First-principles data

Compound & Space group & System & Functional & Remark & Unit cell dimension c [Å] & ΔV_atom/V_atom [%] \\
\hline
Cu₂CdSnTe₄ & I4̄2m & Bi substitutional on Cd (Bi_Cd), 1 in 4 & r²SCAN & doubtful & 12.48 & 2.388 \\